{"formula": "Hf3CuO", "sg": "Cmcm, no. 63", "xc": "DFT-r2SCAN", "interband ε2 (0.5 eV)": 34, "interband ε2 (0.75 eV)": 22, "interband ε2 (1 eV)": 19, "interband ε2 (1.25 eV)": 21, "interband ε2 (1.5 eV)": 23, "interband ε2 (2 eV)": 19}
{"formula": "Na4DySc3Te8", "sg": "R-3m, no. 166", "xc": "r2SCAN+rVV10", "electron mass (in the ab plane) [m_e]": 0.57, "electron mass (along c) [m_e]": 1.1}
{"formula": "Sr3LaAu4", "sg": "Im-3m, no. 229", "xc": "DFT-r2SCAN", "wavelength (dip in reflectance) [nm]": 460, "reflectance (dip in reflectance) [%]": 9}
{"formula": "MgRuIrO6", "sg": "P-31c, no. 163", "xc": "DFT-r2SCAN", "remark": "metallic, and in good metals electrons carry most of the heat", "bulk over shear modulus": 1.84, "longitudinal sound speed [km/s]": 7.12, "transverse sound speed [km/s]": 4.00, "mean sound speed [km/s]": 4.45, "Debye temperature [K]": 612, "minimum lattice thermal conductivity [W/(m K)]": 1.8}
{"formula": "Na5LaMo4O16", "sg": "I4_1/a, no. 88", "xc": "DFT-r2SCAN", "nearest neighbours (Mo–O) [Å]": 1.75, "nearest neighbours (Na–O) [Å]": 2.29, "nearest neighbours (La–O) [Å]": 2.49}
{"formula": "V4Rh5In", "sg": "P4/mmm, no. 123", "xc": "DFT-r2SCAN", "remark": "metallic, and in good metals electrons carry most of the heat", "bulk over shear modulus": 2.25, "longitudinal sound speed [km/s]": 5.92, "transverse sound speed [km/s]": 3.13, "mean sound speed [km/s]": 3.50, "Debye temperature [K]": 430, "minimum lattice thermal conductivity [W/(m K)]": 1.2}
{"formula": "TiCuGaSi", "sg": "P4/nmm, no. 129", "xc": "DFT-r2SCAN", "interband ε2 (0.5 eV)": 54, "interband ε2 (0.75 eV)": 46, "interband ε2 (1 eV)": 29, "interband ε2 (1.25 eV)": 19, "interband ε2 (1.5 eV)": 18, "interband ε2 (2 eV)": 16}
{"formula": "Ca3Rh2", "sg": "R-3, no. 148", "xc": "DFT-r2SCAN", "mean Bader basin volume (Ca) [Å³]": 15.6, "mean Bader basin volume (Rh) [Å³]": 37.0}
{"formula": "K2Ni2USe4", "sg": "P-1, no. 2", "xc": "DFT-r2SCAN", "electrons per atom (filled shells, K 3p)": 6.0, "band centre from the Fermi level (filled shells, K 3p) [eV]": -14.84, "electrons per atom (filled shells, Ni 3d)": 8.8, "band centre from the Fermi level (filled shells, Ni 3d) [eV]": -1.87, "electrons per atom (filled shells, U 6d)": 2.5, "electrons per atom (filled shells, U 5f)": 3.0}
{"formula": "scheelite-type lanthanum orthoarsenate", "xc": "DFT-r2SCAN", "electron density of states mass [m_e]": 1.1, "effective density of conduction states at 300 K [per cm³]": 3e+19, "distance to the next conduction band [eV]": 0.45, "hole mass [m_e]": 6.4, "hole density of states mass [m_e]": 12, "effective density of valence states at 300 K [per cm³]": 1e+21}
{"formula": "Cd2GeBr6", "sg": "P-31m, no. 162", "xc": "r2SCAN+rVV10", "hole mass (in the ab plane) [m_e]": 1.4, "hole mass (along c) [m_e]": 0.85}
{"formula": "Mg2PtAu", "sg": "P4/mmm, no. 123", "xc": "DFT-r2SCAN", "shear modulus [GPa]": 35.2, "Young's modulus [GPa]": 95.6, "Poisson ratio": 0.36, "density [g/cm³]": 11.1, "hydrostatic bulk modulus [GPa]": 112, "universal anisotropy index": 6.4}
{"formula": "Cu7Ag", "sg": "C2/m", "xc": "DFT-r2SCAN", "elastic constant (C11) [GPa]": 216, "elastic constant (C12) [GPa]": 137, "elastic constant (C13) [GPa]": 107, "elastic constant (C22) [GPa]": 180, "elastic constant (C23) [GPa]": 141, "elastic constant (C33) [GPa]": 203}
{"formula": "Sr3MgAl", "sg": "Cmcm, no. 63", "xc": "DFT-r2SCAN", "elastic constant (C11) [GPa]": 42.8, "elastic constant (C12) [GPa]": 14.4, "elastic constant (C13) [GPa]": 5.8, "elastic constant (C22) [GPa]": 29.6, "elastic constant (C23) [GPa]": 13.9, "elastic constant (C33) [GPa]": 43.4}
{"formula": "Ba2Ti5O9", "sg": "Pmm2, no. 25", "xc": "r2SCAN+U", "gap slope with pressure [meV/GPa]": -3.1, "calculated gap slope with log volume [eV]": 0.52, "calculated least direct gap slope with log volume [eV]": 1.92, "log moment slope with log volume": 1.93, "hydrostatic bulk modulus [GPa]": 165}
{"formula": "MgSc8S4", "sg": "I4/m, no. 87", "xc": "DFT-r2SCAN", "plasma frequency [eV]": 2.06, "rms Fermi velocity [×10⁵ m/s]": 2.29, "resistivity times mean free path [×10⁻¹⁶ Ω m²]": 29.0, "lowest plasma frequency [eV]": 1.91, "highest plasma frequency [eV]": 2.33, "resistivity times mean free path along best axis [×10⁻¹⁶ Ω m²]": 23.4}
{"formula": "Mg2PoSe", "sg": "I-42d, no. 122", "xc": "r2SCAN with spin–orbit coupling", "r2SCAN gap with the coupling [eV]": 1.74}
{"formula": "Sr2ZnIn2", "sg": "C2/m, no. 12", "xc": "DFT-r2SCAN", "elastic constant (C46) [GPa]": 1.7}
{"formula": "CaYPt", "sg": "C2/m, no. 12", "xc": "DFT-r2SCAN", "nearest neighbours (Y–Pt) [Å]": 2.85, "nearest neighbours (Ca–Pt) [Å]": 2.92}
{"formula": "LiHP2O6", "sg": "C2/c, no. 15", "xc": "DFT-r2SCAN", "energy above hull [meV/atom]": 18, "cohesive energy [eV/atom]": 4.93, "density [g/cm³]": 2.33}
{"formula": "C28H34CdN6O10", "sg": "P-1", "xc": "r2SCAN+rVV10", "elastic constant (C24) [GPa]": -7.7, "elastic constant (C25) [GPa]": -0.1, "elastic constant (C26) [GPa]": 5.2, "elastic constant (C34) [GPa]": -7.4, "elastic constant (C35) [GPa]": 1.2, "elastic constant (C36) [GPa]": -1.1}
{"formula": "Nb3WRe", "sg": "Cmcm", "xc": "DFT-r2SCAN", "interband ε2 (3 eV)": 22, "interband ε2 (5 eV)": 22}
{"formula": "Tl2TbHoS4", "sg": "P2/m", "xc": "r2SCAN+rVV10", "remark": "4f levels left out", "calculated least direct gap [eV]": 1.91, "calculated band gap with spin-orbit coupling [eV]": 1.56, "calculated least direct gap with spin-orbit coupling [eV]": 1.88}
{"formula": "Sb2Se", "sg": "P-3m1, no. 164", "xc": "r2SCAN+rVV10", "reflectance (450 nm) [%]": 63, "reflectance (550 nm) [%]": 61, "reflectance (633 nm) [%]": 60, "reflectance (650 nm) [%]": 60}